Calculated properties

Within DFT-HSE06, interstitial O near the interface of amorphous Al2O3 on bixbyite In2O3(001) (1.9 Å into the amorphous Al2O3 from interface 2, bonded to 2 Al + 1 In at charge +2, bonded to 4 Al at charge -2) (remark: one site in one model; the defect moves or rebonds away from this site; its depth differs with its charge; this method missed its lab check) is found to have a transition level above valence band of bixbyite In2O3 (+1/0) of 1.06 eV, a transition level below conduction band of bixbyite In2O3 (+1/0) of 1.54 eV, a transition level above valence band of amorphous Al2O3 (+1/0) of 0.67 eV and a transition level below conduction band of amorphous Al2O3 (+1/0) of 4.77 eV.